Calculated properties

With HSE06, we obtain for Sr3Cu2O4Br2 (I4/mmm) a calculated least direct gap of 3.33 eV.